HSE06@PBE run on CaCO3 [Pnma], +1.6% biaxial strain in the (001) plane, other dimensions held finished: calculated smallest direct gap = 7.044 eV